TiVB2 in Amm2 by r2SCAN => average surface energy γ_avg of the Wulff particle 3.32 J m⁻², percentage of total facet area from the dominant form in the equilibrium morphology 44 %, particle flatness (Wulff model) 1.06, crystal elongation from the Wulff construction 1.04, equilibrium crystal shape (ECS) sphericity Ψ 0.94, energy of formation for a particle 5 nanometres in size -0.636 eV/atom